Computed values

HISS predicts that CuAl4 (#166) has a DOS within ~0.2 eV of EF of 0.283 states/eV per atom.
r2SCAN+rVV10 predicts that the (100) surface of TaIr (I41/amd) (9.7 Å film) has a DOS within ~0.2 eV of EF of 0.719 states/eV per atom.
DFT-LDA predicts that a (001) film of Y2Sb (about 8 Å thick, with scandium in place of the outermost yttrium) has a DOS within ~0.2 eV of EF of 1.025 states/eV per atom.
HSE06 hybrid DFT predicts that the V3W3Mo2(0 1 0) surface (#71) (8.7 Å thick) has a DOS within ~0.2 eV of EF of 0.529 states/eV per atom.
SCAN+rVV10 predicts that the (10-10) surface of HfCoAl (P-62m) (5.9 Å film) (remark: doubtful) has a DOS within ~0.2 eV of EF of 0.860 states/eV per atom.
r2SCAN+rVV10 predicts that Co8Al (#139) has a DOS within ~0.2 eV of EF of 0.605 states/eV per atom, an electron spin polarization in an energy window around EF of -52.88 % and a largest on-site spin moment of 1.836 μB.
r2SCAN+SOC predicts that the (001) surface of PdBiAs (P213) (12.7 Å film) has a DOS within ~0.2 eV of EF of 0.373 states/eV per atom.
HSE06 hybrid DFT gives the Nb6VPd(1 0 0) surface (#139) (11.4 Å thick) a DOS within ~0.2 eV of EF of 0.748 states/eV per atom.
DFT (PBEsol) gives the Y3Pt2PdIn2Sn(0 1 0) surface (#38) (13.3 Å thick) (remark: doubtful) a DOS within ~0.2 eV of EF of 0.659 states/eV per atom.
MS1 gives a (010) film of Zr2O (about 8 Å thick, with titanium in place of the outermost zirconium) a DOS within ~0.2 eV of EF of 0.426 states/eV per atom, an electron spin polarization in an energy window around EF of 26.58 % and a largest on-site spin moment of 1.171 μB.
DFT-LDA predicts that the TaCo2Ni(1 0 0) surface (#119) (9.0 Å thick) has a DOS within ~0.2 eV of EF of 1.298 states/eV per atom, an electron spin polarization in an energy window around EF of -35.94 % and a largest on-site spin moment of 1.257 μB.
DFT (PBEsol) gives the V2RhC(11-20) surface (#160) (8.5 Å thick) a DOS within ~0.2 eV of EF of 0.904 states/eV per atom.
HSE06 hybrid DFT gives the MnFe2Co8Ni(0 1 0) surface (#35) (10.5 Å thick) a DOS within ~0.2 eV of EF of 0.260 states/eV per atom, an electron spin polarization in an energy window around EF of -26.92 % and a largest on-site spin moment of 3.780 μB.
LDA+SOC gives UCuGe (#187) a DOS within ~0.2 eV of EF of 2.730 states/eV per atom, a largest on-site spin moment of 1.423 μB and a largest magnitude of the atomic orbital moment μL of 2.296 μB.
HSE06 hybrid DFT predicts that the (100) surface of BaMgPtGe2 (I-4m2) (8.8 Å film) has a DOS within ~0.2 eV of EF of 0.388 states/eV per atom.
DFT (PBEsol) predicts that a (100) film of V3C (about 8 Å thick, with niobium in place of the outermost vanadium) has a DOS within ~0.2 eV of EF of 0.727 states/eV per atom.